Task: estimate the r²SCAN+rVV10 result for a slab model of the tetragonal Hf₀.₅Zr₀.₅O₂ (100) surface (P42/nmc, free-standing, 8 cation layers) (indexed using lattice parameters 3.6, 3.6 and 5.2 Å, alternating planes of hafnium and zirconium, uptake of 1 H₂O per 37 Å² cell on each face) (remark: not checked against measurements; it may have no barrier to the lower form; sensitive to the arrangement of H; only metastable).
Answer: cation layer 1 effective coordination number (layers numbered from the higher-vacuum-level side) 5.7, cation layer 2 effective coordination number (layers numbered from the higher-vacuum-level side) 6.3, cation layer 3 effective coordination number (layers numbered from the higher-vacuum-level side) 7.1, cation layer 4 effective coordination number (layers numbered from the higher-vacuum-level side) 6.8, cation layer 5 effective coordination number (layers numbered from the higher-vacuum-level side) 7.0 and cation layer 6 effective coordination number (layers numbered from the higher-vacuum-level side) 6.6

Task: estimate the r²SCAN+rVV10 result for an unsupported 8-cation-layer (011) slab cleaved from ferroelectric o-ZrO₂ (Pca21) (c as the polar axis, uptake of 3 NH₃ per surface in a 38 Å² cell) (remark: not checked against measurements; it may have no barrier to the lower form; only metastable).
Answer: effective co-ordination number of cation layer 1, counting inwards from the face with positive bound polarisation charge 6.2, effective co-ordination number of cation layer 2, counting inwards from the face with positive bound polarisation charge 6.9, effective co-ordination number of cation layer 3, counting inwards from the face with positive bound polarisation charge 6.3, effective co-ordination number of cation layer 4, counting inwards from the face with positive bound polarisation charge 6.4, effective co-ordination number of cation layer 5, counting inwards from the face with positive bound polarisation charge 6.4 and effective co-ordination number of cation layer 6, counting inwards from the face with positive bound polarisation charge 6.6

Task: estimate the r²SCAN+rVV10 result for free-standing TiO₂ in the rutile structure (P42/mnm, (001) slab, thickness = 7 cation layers) (clean slab) (remark: not checked against measurements).
Answer: cation layer 1 effective coordination number (layers numbered from the surface, mean of top and bottom) 3.9, cation layer 2 effective coordination number (layers numbered from the surface, mean of top and bottom) 5.3, cation layer 3 effective coordination number (layers numbered from the surface, mean of top and bottom) 5.4 and cation layer 4 effective coordination number (layers numbered from the surface, mean of top and bottom) 5.3

Q: What does r²SCAN+rVV10 give for a substrate-free HfO₂ film 3 cation layers thick, cut parallel to the (1̄11) plane of the monoclinic P21/c crystal (clean slab) (remark: not checked against measurements)?
A: The cation layer 1 effective coordination number (layers numbered from the surface, mean of top and bottom) is 5.8 and the cation layer 2 effective coordination number (layers numbered from the surface, mean of top and bottom) is 6.8.

Task: estimate the r²SCAN+rVV10 result for a free-standing α-Ga₂O₃(0001) slab (corundum, R3̄c) with 6 cation layers (2 adsorbed H₂O per face per 22 Å² surface unit cell, indices based on a 5.0 × 5.0 × 13.4 Å unit cell) (remark: not checked against measurements).
Answer: cation layer 1 effective coordination number (layers numbered from the surface, mean of top and bottom) 4.8, cation layer 2 effective coordination number (layers numbered from the surface, mean of top and bottom) 5.7 and cation layer 3 effective coordination number (layers numbered from the surface, mean of top and bottom) 5.7

Q: What does r²SCAN+rVV10 give for free-standing SnO₂ in the rutile structure (P42/mnm, (110) slab, thickness = 3 cation layers) (clean slab) (remark: not checked against measurements)?
A: The cation layer 1 effective coordination number (layers numbered from the surface, mean of top and bottom) is 5.4 and the cation layer 2 effective coordination number (layers numbered from the surface, mean of top and bottom) is 6.0.

Task: estimate the r²SCAN+rVV10 result for a free-standing (11-20) film of 10 cation layers cut from wurtzite (P63mc) AlN (in-plane lattice relaxed, with areas as cut, bare) (remark: not checked against measurements).
Answer: cation layer 1 effective coordination number (layers numbered from the surface, mean of top and bottom) 3.0, cation layer 2 effective coordination number (layers numbered from the surface, mean of top and bottom) 4.0, cation layer 3 effective coordination number (layers numbered from the surface, mean of top and bottom) 4.0, cation layer 4 effective coordination number (layers numbered from the surface, mean of top and bottom) 4.0 and cation layer 5 effective coordination number (layers numbered from the surface, mean of top and bottom) 4.0